Task: estimate the r²SCAN result for TlMoO2(PO4) (Fddd).
Answer: mass per unit volume 5.25 g cm⁻³, energy relative to competing phases -15 meV per atom and cohesive energy per atom 5.20 eV atom⁻¹

Task: estimate the r²SCAN result for Ba3Ta2O8 (I4_1/a).
Answer: magnetization M 0.00 μ_B/atom

Task: estimate the AMSET without the carriers' screening of phonons (r²SCAN's bands fitted to HSE06's, with spin-orbit coupling) result for Li5InS4 (Pmmn).
Answer: relative contribution of polar optical phonons to electron scattering in the pure crystal at 600 K 100 %, AMSET n-type PF_best/PF_worst at 600 K and the optimal doping for the best axis 2.0, n-type PF_max at 600 K (AMSET, best axis) 2.1 μW/(cm K²), AMSET n-type conductivity at 600 K for n = 10¹⁹ cm⁻³ 19 S/cm and AMSET-calculated mobility at 600 K for an electron concentration of 10¹⁹ cm⁻³ 12 cm² V⁻¹ s⁻¹

Q: What does MPB, on r²SCAN with the gap of HSE06 give for Ca2MgWO6 (P21/c)?
A: The minimum pitch between two waveguides at 633 nm is 1047 nm.

Q: What does r²SCAN give for CdInSbTe (Pmn2_1)?
A: The magnetization M is 0.00 μ_B/atom.

Task: estimate the HSE result for orthorhombic LaScO3 (Pnma) (temperature: 300).
Answer: κL along the highest-κL direction (BTE, HSE06, 300 K) 5.55 W/(m·K), average lattice thermal conductivity without isotope scattering at 300 K from the Boltzmann transport equation using HSE06 5.16 W/(m·K), four-phonon scattering fraction for heat-carrying phonons at 300 K (BTE, HSE06) 8.6 %, phonon mean free path at 50% cumulative lattice thermal conductivity at 300 K (BTE, HSE06) 79.8 nm, κ_lat (a axis, 300 K, HSE06 BTE) 4.60 W/(m·K) and BTE-calculated LTC along the b axis at 300 K using HSE06 5.31 W/(m·K)

Q: What does r²SCAN give for a (010)-oriented surface of VO2 (C2)?
A: The surface formation energy is 0.83 J m⁻².

Q: What does r²SCAN give for ThTa2O7 (C2/m)?
A: The bulk modulus B0 is 188 GPa.